Simulation summary

[PBE0-D3(BJ)] gaseous BCl3(OMe2): shortest B-Cl distance (centre to ligand) = 1.814 Å, longest B-Cl distance (centre to ligand) = 1.827 Å, B-O distance (centre to ligand) = 1.615 Å, intrinsic atomic orbital charge on the central B = 0.17 e, Bader charge on the central B = 2.08 e
[ωB97X-D3(BJ)] gaseous BCl2(OSiH3)⁺, doublet, cation of: dichloro(siloxy)borane: shortest B-Cl distance (center to ligand) = 1.692 Å, longest B-Cl distance (center to ligand) = 1.866 Å, B-O distance = 1.337 Å, Cl-B-Cl angle = 117 degrees, smallest Cl-B-O angle = 113 degrees, largest Cl-B-O angle = 130 degrees
[ωB97X-D3(BJ)] gaseous BCl3(PH3)⁻, doublet, anion of: trichloro(phosphine)boron: shortest B-Cl distance (center to ligand) = 1.854 Å, longest B-Cl distance (center to ligand) = 1.864 Å, B-P distance = 2.091 Å, Cl-B-Cl angle = 111 degrees, smallest Cl-B-P angle = 108 degrees, largest Cl-B-P angle = 109 degrees
[ωB97X-D3(BJ)] gaseous BCl2(OPh)⁻, doublet, anion of: dichloro(phenoxy)borane: shortest B-Cl distance (center to ligand) = 1.852 Å, longest B-Cl distance (center to ligand) = 1.881 Å, B-O distance = 1.440 Å, Cl-B-Cl angle = 111 degrees, smallest Cl-B-O angle = 109 degrees, largest Cl-B-O angle = 113 degrees
[ωB97X-D3(BJ)] gaseous BCl2(O2CH)⁺, doublet, cation of: dichloro(formato)borane: shortest B-Cl distance (center to ligand) = 1.681 Å, longest B-Cl distance (center to ligand) = 1.772 Å, shortest B-O distance (center to ligand) = 1.410 Å, longest B-O distance (center to ligand) = 2.707 Å, Cl-B-Cl angle = 124 degrees, smallest Cl-B-O angle = 57 degrees
[ωB97X-D3(BJ)] gaseous BCl2Br⁺, doublet, cation of: bromodichloroborane: shortest B-Cl distance (center to ligand) = 1.665 Å, longest B-Cl distance (center to ligand) = 1.727 Å, B-Br distance = 1.963 Å, smallest Br-B-Cl angle = 98 degrees, largest Br-B-Cl angle = 128 degrees, Cl-B-Cl angle = 134 degrees
[ωB97X-D3(BJ)] gaseous BCl3(NHMe2)⁺, doublet, in loosely held pieces, cation of: trichloro(dimethylamine)boron: shortest B-Cl distance = 1.708 Å, B-N distance = 3.836 Å